Calculated properties

[r2SCAN+U] Ca2BeMnO5 (Cmc21): effective mass of electrons = 1.50 m_0
[r2SCAN+rVV10] RbTl2InCl6 (R-3): effective mass of electrons = 5.10 m_0
[r2SCAN+rVV10] Rb2PbCd2Se4 (C2/m): effective mass of electrons = 0.45 m_0
[r2SCAN+U] triclinic Fe₁₅O₁₆ (P1, #1): effective mass of electrons = 7.80 m_0
[r2SCAN+rVV10] SbBO3 (P21/c): effective mass of electrons = 0.98 m_0
[r2SCAN+rVV10] monoclinic C₁₄H₁₈ (P2₁/c, #14): effective mass of electrons = 1.70 m_0
[r2SCAN] triclinic F₅PdY (P-1, #2): effective mass of electrons = 2.60 m_0
[r2SCAN+rVV10] Rb2SnTeS2 (C2/m): effective mass of electrons = 0.65 m_0
[r2SCAN] monoclinic AgF₆NaZn₂ (C2/c, #15): effective mass of electrons = 0.53 m_0
[r2SCAN+rVV10] trigonal Br₆CsPbTm (P312, #149): effective mass of electrons = 1.60 m_0
[r2SCAN+rVV10] monoclinic C₁₂H₁₅Cl₂NO₂S (Cc, #9): effective mass of electrons = 28.00 m_0
[r2SCAN] trigonal CsO₈S₂Sc (P-3m1, #164): effective mass of electrons = 1.60 m_0
[r2SCAN+rVV10] tetragonal BaRbS₄U (I4mm, #107): effective mass of electrons = 4.80 m_0
[r2SCAN+rVV10] rhombohedral Fr₄P₂Zn (R-3m, #166): effective mass of electrons = 0.24 m_0
[r2SCAN+rVV10] C8H16N6S2 (C2/c): effective mass of electrons = 2.40 m_0
[r2SCAN] rhombohedral K₂O₈PbZr₃ (R3m, #160): effective mass of electrons = 1.90 m_0